Calculated properties

AuAl3 in I4/mmm; MACE-MPA-0 (machine-learned potential); mean atomic volume 17 Å^3/atom
VNbO4 in Pc, under biaxial strain of -0.8% in the (001) plane; DFT (r2SCAN); density of states within about 0.4 eV of the Fermi energy 0.252 states/eV per atom; spin polarisation in the vicinity of the Fermi level 89.21 %; largest single-site spin moment (m_max) 1.724 μB